* amorphous SiO2 with 4.1 OH per nm², reaction O-H* + O-BCl2* → (O)2BCl* + HCl (later ligand exchange; following O-H* + BCl3 → O-BCl2* + HCl; the grafted B is bonded to one O and one OH of the surface), 1.45 nm² cell: ωB97M-V//r2SCAN+rVV10 with a CCSD(T) cluster correction (remark: not checked against measurements; one patch of a glass that a learned potential made) reaction energy including product desorption -0.13 eV, surface reaction energy excluding product desorption -0.36 eV, energy of desorption of the gaseous product 0.23 eV
* amorphous HfO2 with 6.7 F per nm², reaction Hf(OCH3)* + 3 F* → Hf vacancy + HfF3(OCH3)(g) at a top Hf atom (originally bonded to 5 F and 1 O), 1.19 nm² cell: rev-vdW-DF2//r2SCAN+rVV10 (remark: not checked against measurements; one patch of a glass that a learned potential made; the surface is metastable, as it has a lower form) desorption energy of the volatile etch product 3.73 eV
* [Si(H$_3$SiO$_4$)(OH)$_3$] in water, tetrahedral, singlet, ligand bound by 1 O, protonated at O ×3; ligand, in any protonation state: silicate: ωB97M-V/SMD//B3LYP-D4 with no outer waters orbital energy of the HOMO -11.581 eV, LUMO energy level (E$_{LUMO}$, potentially a diffuse state) 0.480 eV, ΔG$_{solv}$ (implicit solvent) -107.7 kJ/mol, net dipole moment 4.93 D
* NH$_2$ adsorbed on Ni-terminated δ-Ni$_2$Si(100) (axes b < a < c), supercell area of 1.05 nm²: optB88-vdW//rev-vdW-DF2 (remark: not checked against measurements; the surface itself rearranges) average formation energy per adsorbate at a coverage of 11.5 nm⁻², relative to gas-phase NH$_3$ and H$_2$ -0.15 eV, average formation energy per adsorbate at a coverage of 14.3 nm⁻², relative to gas-phase NH$_3$ and H$_2$ 0.11 eV
* parallel-aligned 2L InSe under interlayer sliding from AbbA-BccB to AbbA-CaaC stacking, 4 GPa pressure applied perpendicular to the layers, first letter is the lowest site, anion sites in capitals: LDA (remark: not checked against measurements) 2D stiffness coefficient C11 of a single layer 57.5 N/m, 2D stiffness coefficient C12 of a single layer 16.5 N/m
* B-doped wurtzite AlN with B on 16.7% of cation sites, (0001) film biaxially strained by +2%, one Al$_{40}$B$_8$N$_{48}$ SQS, P reversal in 48 f.u., lowest path found, path unconstrained: r2SCAN+rVV10 (remark: not checked against measurements) barrier height for polarization switching 75.6 meV per formula unit
* the reaction N2* → 2 N* on Si-terminated TaSi2(10-12): RPBE//rev-vdW-DF2 E$_{TS}$ − E$_{IS}$, with the adsorbed reactant as initial state 1.34 eV, transition-state energy referenced to the vapor-phase reactant 1.35 eV
* hydrogen interstitial (H_i) in low-density amorphous InGaZnO$_4$, density 5.53 g/cc: HISS + transition-state theory with r2SCAN prefactors (remark: a learned potential made the glass; the activation energy is too high, to judge by measurements) inter-sample standard deviation of the diffusivity activation energy, charge state +1, between 100 and 400 °C 0.17 eV
* Si(110), with one H on each top Si atom, after replacing 0.8 H per nm² by Br, 1.25 nm² cell: r2SCAN+rVV10 (remark: from a provisional projection) mean ICOHP of the intact Si–Si back bonds before modification, for surface Si bonded to 1 Br of the added atoms -5.56 eV, mean ICOHP of the intact Si–Si back bonds after modification, for surface Si bonded to 1 added Br -5.57 eV
* amorphous In-Zn oxide (In:Zn = 1:3), Zn atom (with a share of the trapped electrons; neighbours O at 2.01, 2.05 and 2.05 Å; nearest metal Zn at 2.45 Å; 4.82 Å from the defect) at interstitial H (charge -1; as a hydroxyl; nearest metals Zn at 2.3 Å, Zn at 2.5 Å, Zn at 2.6 Å, In at 2.7 Å and Zn at 3.0 Å): HSE06 on r2SCAN geometries (remark: such values missed their lab check; a learned potential made the glass; it may ionize in a larger cell; metals trap two of the electrons, and in HSE06 such forms are almost never as stable as charge +1) C_Q(⁶⁷Zn) -11.7 MHz, EFG asymmetry parameter η 0.36
* V_O defect in amorphous Ga-Zn oxide, Ga/Zn = 2/1: HISS (remark: a learned potential made the glass; not checked against measurements) σ of ε(+2/0) over sites 0.32 eV, σ of ε(+2/0) over sites, after any downhill hop at each charge 0.38 eV, σ of the (+2/0) transition level over sites, same site for both charge states 0.31 eV
* gaseous InO2⁺, singlet, cation of: indium dioxide: ωB97M-V//ωB97X-D3(BJ) (remark: a ground state's spin is unsure; spin-contaminated) ΔE$_{elec}$(triplet − singlet) 0.01 eV
* amorphous In-Ga-Zn oxide (In:Ga:Zn = 2:1:1), O atom (neighbours Zn at 1.95 Å (which has 4 O), In at 2.03 Å (6 O), In at 2.06 Å (5 O); 2.58 Å from the defect) at interstitial H (charge -1; as H on metal; nearest metals Ga at 1.6 Å, In at 2.1 Å, Ga at 2.9 Å, Ga at 3.3 Å and Ga at 3.7 Å): LAK on r2SCAN geometries (remark: such values missed their lab check; a learned potential made the glass; usually not the lowest form at this charge; includes a lasting rearrangement of the glass) C_Q(¹⁷O) 4.90 MHz, EFG asymmetry parameter η 0.44
* orthorhombic NiSi (No. 62), interstitial nickel: RPBE + defect scattering theory (remark: not checked against measurements) direction-averaged residual resistivity per atomic percent in the dilute limit 3.82 μΩ cm per at.%
* pair of neutral V and Bi atoms in vacuum, lowest-energy state found, with respect to the isolated atoms: scalar-relativistic PBE0 (remark: not checked against measurements; lacks spin-orbit coupling, which matters here) interatomic potential at 1.6 Å 16.92 eV, interatomic potential at 1.8 Å 6.578 eV, interatomic potential at 2 Å 1.596 eV, interatomic potential at 2.2 Å -0.654 eV, interatomic potential at 2.4 Å -1.519 eV
* 2H-MoS$_2$ (No. 194), interstitial hydrogen paired with interstitial hydrogen, 2H polytype, at the measured lattice, charge 0, Ci symmetry, local vibrational mode: the 2nd highest of 4, mainly a rattling of the whole H2 molecule: r2SCAN fraction of the mode's kinetic energy on one of the two H atoms of the defect 0.48, fraction of the mode's kinetic energy on the other of the two defect H atoms 0.47, polar angle θ of the displacement relative to c (one H of the two in the defect) 8 deg
* surface reaction between RhF$_5$* and AlH$_3$F* giving RhHF$_5$* and AlH$_2$F* on rhodium (111): optB88-vdW//rev-vdW-DF2 (remark: the same calculation in rev-vdW-DF2 missed its lab check; a much lower path may exist; only an estimate, as no saddle converged; further bonds break past the saddle) reaction barrier referenced to the separately adsorbed reactants 2.05 eV
* rhombohedral YOF, interstitial zinc: DD-RSH-CAM closest zinc–oxygen distance, charge state +2 1.90 Å, closest zinc–oxygen distance, charge state 0 2.41 Å
* P substituting for Ni at the coincidence interface of NiAl(110) with bcc Ta(110), on the Ni site 1.1 Å from the interface, 1 solute atom per 0.70 nm², 2:3 surface cell match, 0° rotation, Ta strained by 0.1% and 0.1%: r2SCAN (remark: not checked against measurements; an idealized interface, with no sites tried inside the Ta) ΔE$_{seg}$ from a substitutional site in bulk NiAl (negative = attractive) -1.07 eV
* gas-phase dissociative ionization e⁻ + HfCl3(NEt2) → HfCl2(NEt2)⁺ (rearranged) + Cl + 2 e⁻: r2SCAN-D4//ωB97X-D3(BJ) (remark: not checked against measurements) thermochemical threshold at 0 K 11.63 eV
* heavily doped InGaZnO$_4$ (R3m) in which 3.1×10²¹ zirconium atoms per cm³ replace 25% of the indium atoms, gallium and zinc occupying different crystal layers, neutral dopant superlattice, r2SCAN cell parameters of the undoped host, SOC excluded: LAK on r2SCAN geometries (remark: the same calculation in HSE06 missed its lab check) calculated change in the gap between the host-like VBM and CBM on doping 0.197 eV
* MoH(CO) adsorbed on Mo(110): optB88-vdW//rev-vdW-DF2 (remark: the same calculation in rev-vdW-DF2 missed its lab check) ΔE$_f$ [Mo(s), CH$_4$(g), H$_2$O(g), H$_2$(g) reference] 0.76 eV
* surface-hydroxylated (0001) α-Al$_2$O$_3$ (areal density of bridging OH = 15.3 nm⁻²), C atom (in C5H5Mg; bonded to H, 2 C and Mg; one of 5 alike) of the adsorbed product of the step O-H* + MgCp2 → O-Mg(C5H5)* + CpH, adsorption density 0.73 nm⁻²: r2SCAN ΔSCF on r2SCAN+rVV10 geometries (remark: not checked against measurements; the product may have lower forms) C 1s binding energy shift relative to C bonded to H, 2 C and Mg in gas-phase MgCp2 -1.81 eV, initial-state part of the C 1s shift (relative to C bonded to H, 2 C and Mg in gaseous MgCp2) -1.05 eV, final-state (screening) part of the C 1s shift (relative to C bonded to H, 2 C and Mg in gaseous MgCp2) -0.76 eV
* an isolated pair of neutral Al and Sc atoms, lowest electronic state found, the interaction energy over the bare nuclei's repulsion: scalar-relativistic r2SCAN (remark: not checked against measurements) screening function at r = 0.45 Å 0.0983, screening function at r = 0.5 Å 0.0806, screening function at r = 0.6 Å 0.0569, screening function at r = 0.7 Å 0.0427, screening function at r = 0.8 Å 0.0335, screening function at r = 0.9 Å 0.0257
* product complex for the gas-phase abstraction reaction WF$_6$ + CH$_3$ → WF$_5$ + CH$_3$F, 2S+1 = 2: ωB97X-D3(BJ) entropy difference ΔS vs. free reactants (298 K, 1 bar) -93.1 J/(mol K), Hirshfeld charge of the first reactant fragment -0.26 e, net spin population (α − β) on the first reactant moiety 1.00
* wurtzite AlN alloyed with Li and Ta at 4.17% and 4.17% of the cation sites, respectively, stress-free, Al$_{44}$Li$_2$Ta$_2$N$_{48}$ SQS supercell, one configuration, monodomain: HSE06 (remark: the same calculation in r2SCAN+rVV10 missed its lab check) piezoelectric modulus d$_{33}$ 7.4 pm/V, piezoelectric modulus d$_{31}$ -2.8 pm/V, piezoelectric modulus d$_{15}$ -2.6 pm/V, film piezoelectric modulus d33,f under substrate clamping, along c 5.50 pm/V
* (122) twin in C54 TiSi$_2$, conventional cell with a the shortest and c the longest edge: PBEsol (remark: not checked against measurements) grain boundary energy per unit area 1.411 J/m²
* gaseous ReO(OH), name: hydroxooxorhenium: B2GP-PLYP-D3(BJ)//ωB97X-D3(BJ) (remark: not checked against measurements) first vertical ionization energy 8.48 eV, adiabatic ionisation energy 8.41 eV, electron affinity at the fixed neutral geometry 1.49 eV, adiabatic electron affinity 1.74 eV, E(neutral) − E(anion) at the anion's equilibrium geometry 1.96 eV
* methyl-terminated OSG (SiCOH) with Me/Si = 1.0 (Si$_{22}$C$_{22}$O$_{33}$H$_{66}$ cell), reaction Si-CH3 + HCl → Si-Cl + CH4 of one molecule with one Si-CH3 bond, one representative site, d(Si–C) = 1.84 Å, attacked Si bound to 3 O + 1 C, leaving C to 3 H + 1 Si, ∠Si–C–X = 110°, 111°, 112°: r2SCAN+rVV10 (remark: not checked against measurements; the glass is a bond-switching model) ΔE(free molecule + empty glass → pre-reaction complex) -0.44 eV
* cubic AlIr (No. 221), suspended (100)-oriented film, 0.75 nm in thickness,, 5 atomic layers, Al-terminated on both sides, T = 300 K, transport along [011]: PBEsol + non-self-consistent spin-orbit coupling on rescaled r2SCAN geometries (remark: not checked against measurements; run without spin, though it may be magnetic) ballistic electrical conductance per unit width with a rigid -0.2 eV shift of the Fermi level 3.85 G₀/nm, ballistic electrical conductance per unit width with a rigid -0.1 eV shift of the Fermi level 4.62 G₀/nm, ballistic electrical conductance per unit width with a rigid +0.1 eV shift of the Fermi level 6.95 G₀/nm, ballistic electrical conductance per unit width with a rigid +0.2 eV shift of the Fermi level 7.26 G₀/nm
* pristine ruthenium (0001) substrate, C atom (bonded to H and 2 C, and to Ru of the surface; one of 2 alike) of intact adsorbed pyridine, adsorption density 0.99 nm⁻²: PBEsol ΔSCF on r2SCAN+rVV10 geometries (remark: its lab check passed, but had no case like this) C 1s BE (vs. E$_F$, one-point calibration to experiment) 284.32 eV
* pristine (111) facet of Cu, ordered monolayer of the thiol C6H5F9S (R-SH → RS* + ½ H2, R = 1H,1H,2H,2H-perfluorohexyl): r2SCAN+rVV10 on rev-vdW-DF2 geometries (remark: this kind of calculation missed its lab check; without the metal adatoms that real thiolates bind) grafting density giving the lowest per-molecule energy (of 2.6, 3.04 and 3.64) 3.04 molecules/nm²